Computed values

Formula, Space group, System, Method, Ionization potential [eV]
ScNbIr2Sb2 (0 1 0) surface, "Pmn2_1, No. 31", "outermost layer ScSb, subsurface Ir, from the bulk band edges", r²SCAN, 3.9
SrCu2F8 (0 0 1) surface, "I422, No. 97", "outermost layer half a plane of Cu, subsurface 4 F, from the bulk band edges", r²SCAN, 9.6
Rb2ZnI4, P21/m, "(001) surface, ending in Rb over I, from the bulk band edges", HSE, 3.9
Ca2Ti3O8 (1 0 0) surface, "C2/m, No. 12", "outermost layer Ca, subsurface 4 O, from the bulk band edges", r²SCAN, 3.8